Computed values

compound & case & method & remark & result \\
\hline
a bilayer of HfSSe (S-Hf-Se from the bottom) on GaSe sliding from AbbA BcA to AbbA CaB stacking & sites lettered from the bottom, anions in capitals, strained to a common lattice & HSE06-D3(BJ) on r2SCAN+rVV10 geometries & not checked against measurements & change in the electrostatic potential step (top vacuum minus bottom vacuum) 20.2 mV; 2D ferroelectric polarization (half the magnitude of the out-of-plane dipole change per area on switching) 0.089 pC/m \\
van der Waals heterobilayer of CdCl2 on GaSe, antiparallel, sliding AbbA BaC → AbbA CbA & sites labeled bottom to top, uppercase for anions and lowercase for cations, strained to the same lattice parameter & HSE06-D3(BJ) on r2SCAN+rVV10 geometries & not checked against measurements & change in the electrostatic potential step (top vacuum minus bottom vacuum) 22.6 mV; 2D ferroelectric polarization (half the magnitude of the out-of-plane dipole change per area on switching) 0.100 pC/m \\
an antiparallel bilayer of MgBr2 on GaSe sliding from AbbA BaC to AbbA CbA stacking & sites lettered from the bottom, anions in capitals, strained to a common lattice & HSE06-D3(BJ) on r2SCAN+rVV10 geometries & not checked against measurements & change in the electrostatic potential step (top vacuum minus bottom vacuum) 16.5 mV; 2D ferroelectric polarization (half the magnitude of the out-of-plane dipole change per area on switching) 0.073 pC/m \\
bilayer of GaSe-type GaInS2 (S-Ga-In-S from the bottom) on GaSe sliding from AbbA BccB to AbbA CaaC stacking & sites labeled bottom to top, uppercase for anions and lowercase for cations, strained to the same lattice parameter & HSE06-D3(BJ) on r2SCAN+rVV10 geometries & not checked against measurements & change in the electrostatic potential step (top vacuum minus bottom vacuum) 10.0 mV; 2D ferroelectric polarization (half the magnitude of the out-of-plane dipole change per area on switching) 0.044 pC/m \\
bilayer of GaSe-type Ga2SSe (Se-Ga-Ga-S from the bottom) on GaSe sliding from AbbA BccB to AbbA CaaC stacking & sites labeled bottom to top, uppercase for anions and lowercase for cations, strained to the same lattice parameter & HSE06-D3(BJ) on r2SCAN+rVV10 geometries & not checked against measurements & change in the electrostatic potential step (top vacuum minus bottom vacuum) 32.4 mV; 2D ferroelectric polarization (half the magnitude of the out-of-plane dipole change per area on switching) 0.143 pC/m \\
a bilayer of GaSe-type Ga2SeTe (Se-Ga-Ga-Te from the bottom) on SnSe2 sliding from AbC AccA to AbC BaaB stacking & sites lettered from the bottom, anions in capitals, strained to a common lattice & LDA & not checked against measurements; rough, as the gap is nearly or fully closed & change in the electrostatic potential step (top vacuum minus bottom vacuum) 27.0 mV; 2D ferroelectric polarization (half the magnitude of the out-of-plane dipole change per area on switching) 0.120 pC/m; sliding energy barrier per cell from AbC BaaB stacking 19.72 meV per unit cell; sliding barrier per area (out of AbC BaaB stacking) 1.561 meV/Å²; interlayer sliding barrier for sliding away from AbC AccA stacking 19.47 meV per unit cell; peak interlayer shear stress (out of AbC BaaB stacking) 392 MPa \\
a bilayer of BiTeI (Te-Bi-I from the bottom) sliding from AbC AbC to AbC BcA stacking & sites lettered from the bottom, anions in capitals & HSE06-D3(BJ) on r2SCAN+rVV10 geometries & not checked against measurements & change in the electrostatic potential step (top vacuum minus bottom vacuum) 14.9 mV; 2D ferroelectric polarization (half the magnitude of the out-of-plane dipole change per area on switching) 0.066 pC/m \\
an antiparallel bilayer of CdI2-type CaCl2 sliding from AbC AcB to AbC BaC stacking & sites lettered from the bottom, anions in capitals & r2SCAN+rVV10 & not checked against measurements & change in the electrostatic potential step (top vacuum minus bottom vacuum) 140.8 mV; 2D ferroelectric polarization (half the magnitude of the out-of-plane dipole change per area on switching) 0.623 pC/m; interlayer binding energy 9.57 meV Å⁻²; sliding barrier ΔE 16.90 meV per unit cell; area-normalized sliding barrier 1.176 meV Å⁻²; ideal interlayer shear strength 258 MPa \\
bilayer of BiTeCl (Cl-Bi-Te from the bottom) on BiTeCl (Te-Bi-Cl from the bottom) sliding from AbC AcB to AbC BaC stacking & sites labeled bottom to top, uppercase for anions and lowercase for cations & HSE06-D3(BJ) on r2SCAN+rVV10 geometries & not checked against measurements & change in the electrostatic potential step (top vacuum minus bottom vacuum) 123.3 mV; 2D ferroelectric polarization (half the magnitude of the out-of-plane dipole change per area on switching) 0.546 pC/m \\
a bilayer of GaSe-type Ga2SeTe (Te-Ga-Ga-Se from the bottom) on ZrSe2 sliding from AbC AbbA to AbC BccB stacking & sites lettered from the bottom, anions in capitals, strained to a common lattice & HSE06-D3(BJ) on r2SCAN+rVV10 geometries & not checked against measurements & change in the electrostatic potential step (top vacuum minus bottom vacuum) -59.2 mV; 2D ferroelectric polarization (half the magnitude of the out-of-plane dipole change per area on switching) 0.262 pC/m \\
a bilayer of H-WSTe (S-W-Te from the bottom) sliding from AbA BcB to AbA CaC stacking & sites lettered from the bottom, anions in capitals & HSE06-D3(BJ) on r2SCAN+rVV10 geometries & not checked against measurements & change in the electrostatic potential step (top vacuum minus bottom vacuum) 98.8 mV; 2D ferroelectric polarization (half the magnitude of the out-of-plane dipole change per area on switching) 0.437 pC/m \\